DFT results

r2SCAN+rVV10 gives the lanthanum gallium antimonide La2GaSb4 (space group P-4m2) an unscreened Drude plasma frequency ħω_p of 4.13 eV, a minimum unscreened ħω_p over polarizations of 1.28 eV, an energy of the lowest plasmon mode of 14.29 eV, a solar absorptance αs (opaque) of 49 %, a VLT (10 nm film) of 25 % and a spectral extent of optical hyperbolicity of 0.28 eV.
r2SCAN+rVV10 gives the strontium telluride Sr6Te5 (space group C2/m) a heat of formation of -1.80 eV/atom.
HSE06 gives YMnSb3 (space group Pbcm) a calculated energy gap of 0.00 eV.
r²SCAN gives NbAuZn4 (space group P6/mmm) a closest Zn–Zn contact distance of 2.44 Å, a NN Nb–Zn separation of 2.83 Å and a NN Au–Zn separation of 2.87 Å.
r²SCAN predicts that the Zr-Rh compound Zr7Rh3 (space group P6_3mc) has a plasma energy ħω_p of 1.74 eV, a r.m.s. Fermi speed of 1.56 ×10⁵ m/s, an electrical resistivity times electron MFP of 28.1 ×10⁻¹⁶ Ω m², an ωp,min of 1.48 eV, an ωp,max of 1.85 eV and a ρλ along the most favorable axis of 26.4 ×10⁻¹⁶ Ω m².
r²SCAN gives the Ti-Nb-In compound Ti2NbIn (space group P4/mmm) (remark: metallic, and in good metals electrons carry most of the heat) an electronic thermal conductivity LσT at 300 K (Wiedemann–Franz) of 18 W m-1 K-1, a Pugh's ductility index (B/G) of 2.06, a longitudinal speed of sound of 5.08 km s⁻¹, a transverse wave speed cT of 2.76 km s⁻¹, a Debye velocity of 3.07 km s⁻¹, a θD of 347 K and a lower limit of lattice thermal conductivity of 0.85 W m-1 K-1.
r2SCAN shifted to the HSE06 gap gives Nb2Co2GaSb (space group I-42d) a calculated offset of the absorption onset above the band gap of 0.36 eV, a direct absorption onset at α = 10 μm⁻¹ of 1.96 eV, an optical absorption coefficient for vertical transitions at a wavelength of 589 nm of 17 per μm and a η_max of an ideal 0.5 μm thick solar cell (direct transitions only) of 24.7 %.
HSE06 predicts that C6H12CuN4OS2 (space group Cc) has a calculated energy gap of 3.63 eV.
r2SCAN+rVV10 gives C12H12F3NO3S (space group P1) a zz component of the N electric-field-gradient tensor in its principal axis system of -8.80 ×10²¹ V/m², an asymmetry parameter η of the N EFG tensor of 0.22, a magnitude of e²qQ/h at the N site of 4.35 MHz, a highest N NQR frequency of 3.51 MHz, a zz component of the S electric-field-gradient tensor in its principal axis system of 6.74 ×10²¹ V/m² and an asymmetry parameter η of the S EFG tensor of 0.07.
r²SCAN predicts that the Y-Pt-Ga compound Y4Pt3Ga16 (space group P4/mmm) has a CIELAB lightness L* of 82, an a* (CIELAB colour) of 1, a CIELAB b* of 1 and a chroma C* of 1.
r2SCAN+rVV10 predicts that the potassium copper arsenide K2CuAs (space group Cmcm) has an energy separation between the two highest valence bands of 0.26 eV.
r2SCAN+rVV10 predicts that the cesium actinium plutonium sulfide Cs2AcPuS4 (space group P2/m) has a heat of formation of -2.06 eV/atom.
r2SCAN+U gives the iron scandium neptunium oxide FeSc2NpO8 (space group Cmmm) a ⟨q_Bader⟩(Fe) of 1.97 e, a ⟨q_Bader⟩(Sc) of 2.12 e, a ⟨q_Bader⟩(Np) of 2.98 e and a ⟨q_Bader⟩(O) of -1.15 e.
r2SCAN+U gives the niobium molybdenum oxide Nb2MoO6 (space group C2/m) an electron DOS effective mass of 3.1 mₑ, an effective density of states at the conduction band edge at 300 K of 1.3e+20 cm^-3, an energy of the next same-spin conduction band above the lowest conduction band of 0.01 eV, an energy distance to the bottom of the conduction band of opposite spin of 0.14 eV, an effective hole mass of 4.2 mₑ and a m*_DOS,h of 4.8 mₑ.
r²SCAN gives the barium palladium silicide BaPd2Si (space group Cmcm) an unscreened Drude plasma frequency ħω_p of 4.01 eV, a minimum unscreened ħω_p over polarizations of 1.32 eV, an energy of the lowest plasmon mode of 10.26 eV, a solar absorptance αs (opaque) of 48 %, a VLT (10 nm film) of 39 % and a spectral extent of optical hyperbolicity of 0.46 eV.
r²SCAN gives the La-Sc-Zn compound La2ScZn3 (space group P6_3/mmc) a volume-normalized absorption cross section of a small nanosphere in water (400–700 nm) of 17 μm²/μm³ and a volume-normalized absorption cross section of a small nanosphere in water (700–1350 nm) of 4.1 μm²/μm³.
r²SCAN predicts that the Ca-Pd-Al compound Ca2Pd2Al3 (space group C2/m) has a real part of the dielectric function at 633 nm of -6.5 and an Im(ε) at 633 nm of 12.
r2SCAN+U gives the cesium indium neptunium bromide Cs2InNpBr6 (space group Pmmn) a heat of formation of -1.76 eV/atom.
r2SCAN shifted to the HSE06 gap gives Ba3MgGeN4 (space group Pnna) a refractive index for 589 nm light polarised parallel to the a-axis of 2.54, an index of refraction for b-polarized light (589 nm) of 2.58 and a RI at 589 nm (along c) of 2.58.
HSE06 gives Mg3Ti4(PO4)6 (space group P-1) a calculated lowest direct bandgap of 2.84 eV.
r2SCAN+rVV10 shifted to the HSE06 gap gives AgSrSeBr (space group R-3m) a calculated offset of the absorption onset above the band gap of 0.02 eV, a direct absorption onset at α = 10 μm⁻¹ of 3.67 eV, an optical absorption coefficient for vertical transitions at a wavelength of 589 nm of 0.00 per μm and a η_max of an ideal 0.5 μm thick solar cell (direct transitions only) of 12.1 %.
r²SCAN gives the ytterbium magnesium ruthenium oxide Yb2MgRuO6 (space group R-3) a volume per atom of 11.5 Å3/atom.
r2SCAN+rVV10 gives B2H6 (space group P2_1/c) an electron DOS effective mass of 3.1 mₑ, an effective density of states at the conduction band edge at 300 K of 1.4e+20 cm^-3, an energy separation to the next conduction band of 0.14 eV, an effective hole mass of 4.6 mₑ, a m*_DOS,h of 7.5 mₑ and a hole effective density of states (Nv) at 300 K of 5.1e+20 cm^-3.
r²SCAN predicts that the Co-Ni-Ga compound Co2NiGa4 (space group I4/mmm) has a slope of ln(magnetic moment) vs. ln(volume) of 2.50 and a bulk modulus −V(∂P/∂V) of 153 GPa.
r²SCAN gives NaAl2O6P (space group C2/c) a distance to the convex hull of 41 meV atom⁻¹, an atomisation energy per atom of 5.73 eV/atom and a mass density of 2.93 g/cm³.
r2SCAN+rVV10 gives Sr5As2OS (space group P4/mmm) a C11 of 111 GPa, a C12 of 17.0 GPa, a C13 of 24.0 GPa, a C33 of 106 GPa, a C44 of 29.3 GPa and a C66 of 29.1 GPa.
r²SCAN predicts that the Zr-Mn compound ZrMn3 (space group R-3m) has a net magnetic moment μ of 0.00 μ_B/atom.
r²SCAN predicts that Ba3TeO6 (space group P2_1/c) has a heat of formation of -2.48 eV/atom.
r2SCAN+rVV10 gives Ba4PdCuZn2 (space group P-6m2) a volume per atom of 36.5 Å3/atom.
r2SCAN shifted to the HSE06 gap predicts that the thallium zirconium tantalum oxide TlZr2TaO8 (space group Cmmm) has a refractive index for 589 nm light polarised parallel to the a-axis of 2.19, an index of refraction for b-polarized light (589 nm) of 2.17 and a RI at 589 nm (along c) of 2.30.
r²SCAN gives the strontium palladium zinc nitride Sr2PdZnN (space group P2_1/m) an absorptive part ε2 of the interband dielectric function averaged from 800 to 2500 nm of 4.8.
r²SCAN gives the cerium chromium nitride Ce3CrN6 (space group Cmc2_1) a 5d-projected electron count per Ce site in the occupied bands of 1.7, a centre of gravity of the occupied Ce 5d states with respect to the top of the valence band of -2.53 eV, a 4f-projected electron count per Ce site in the occupied bands of 1.0, a centre of gravity of the occupied Ce 4f states with respect to the top of the valence band of -0.96 eV, a 3d-projected electron count per Cr site in the occupied bands of 4.1 and a centre of gravity of the occupied Cr 3d states with respect to the top of the valence band of -3.37 eV.